Calculated properties

| Crystal | Functional | Result |
|---|---|---|
| P42/ncm AuBr(001) on Fd-3m Si(100), fit 3 | r2SCAN+rVV10 with HSE06 band edges | valence-band edge of AuBr above that of Si -0.198 eV; conduction-band edge of AuBr above that of Si 1.19 eV |
| InTaO$_4$(010)/rhombohedral Al$_2$O$_3$(01$\bar{1}$2) heterostructure | r2SCAN+rVV10 with HSE06 band edges | valence-band edge of InTaO$_4$ above that of Al$_2$O$_3$ -0.358 eV; conduction-band edge of InTaO$_4$ above that of Al$_2$O$_3$ -3.20 eV |
| MgO(100)/TiO$_2$(100) (P4$_2$/mnm) heterostructure | r2SCAN+rVV10 with HSE06 band edges | valence-band edge of MgO above that of TiO$_2$ -0.551 eV; conduction-band edge of MgO above that of TiO$_2$ 2.77 eV |
| Fm-3m CeO2(110) on Pnma SrTa2O6(100) | r2SCAN+rVV10 with HSE06 band edges | valence-band edge of CeO$_2$ above that of SrTa$_2$O$_6$ 1.49 eV; conduction-band edge of CeO$_2$ above that of SrTa$_2$O$_6$ 0.168 eV |
| Ag$_2$SiO$_3$(001)/RbCl(100) heterostructure | r2SCAN+rVV10 with HSE06 band edges | valence-band edge of Ag$_2$SiO$_3$ above that of RbCl 1.43 eV; conduction-band edge of Ag$_2$SiO$_3$ above that of RbCl -2.85 eV |
| I-42m Cu2HgGeS4(110) on R-3c LaAlO3(11-20), fit 2 | r2SCAN+rVV10 with HSE06 band edges | valence-band edge of Cu$_2$HgGeS$_4$ above that of LaAlO$_3$ 1.44 eV; conduction-band edge of Cu$_2$HgGeS$_4$ above that of LaAlO$_3$ -2.72 eV |
| trigonal GeO$_2$(10$\bar{1}$1)/B(11$\bar{2}$0) heterostructure | r2SCAN+rVV10 with HSE06 band edges | valence-band edge of GeO$_2$ above that of B -5.16 eV; conduction-band edge of GeO$_2$ above that of B -1.78 eV |
| SrZrN$_2$(10$\bar{1}$4)/Ca$_2$Sn(100) heterostructure | r2SCAN+rVV10 with HSE06 band edges | valence-band edge of SrZrN$_2$ above that of Ca$_2$Sn -2.19 eV; conduction-band edge of SrZrN$_2$ above that of Ca$_2$Sn -1.42 eV |